grain-boundary Ta in fcc Cu, S11 (332)[1-10] symmetric tilt boundary, substituted for Cu where the boundary is most open, one solute atom per 1.20 nm² of grain boundary / r²SCAN (remark: this method missed its lab check) / segregation energy ΔE_seg from a bulk Cu substitutional site (negative if bound): -0.42 eV